DFT results

Calculations on Cs2PdSb2 in Cmcm with HSE06 hybrid DFT yield a calculated band gap of 1.31 eV.

Calculations on TiNbO4 in C2/m with HSE06 hybrid DFT yield an electronic band gap at the HSE06 level of 0.91 eV.

With r2SCAN+rVV10, we obtain for Cs2BiSbO4 in C2 a V/N of 23.2 Å^3/atom.

With r2SCAN meta-GGA, we obtain for Hf3Ni2IrAl3 in P-62m an E_f of -0.74 eV atom⁻¹.